Calculated properties

Crystal, Symmetry, Case, Functional, Volume per atom [Å^3/atom]
BiTaS2, #166, -, PET-OMAD-S (machine-learned potential), 19.4
ZrWMo2N4, P2/m, at 4.5 GPa, r2SCAN, 10.4